* ordered W₀.₅Mo₀.₅SSe (Cm), 2D form, 2 layers: TPSS (remark: doubtful) ionization potential (IP) 5.17 eV